DFT results

At the DFT-r2SCAN level, H_i point defect near the interface of a-La2O3 on a-SiO2 (4.0 Å from interface 1 in a-La2O3, bonded to 1 O for q = +2 and to 2 La for q = -1) (remark: one site in one model; a metastable level in HSE06; the glass itself may hold the carrier; the H stays a proton, with its electrons on the stack's own atoms; a charge may be bound only by the small cell; the same calculation in HSE06 missed its lab check) shows a trap energy ET − EV for the +1/0 transition, with respect to the a-La2O3 valence band of 3.35 eV.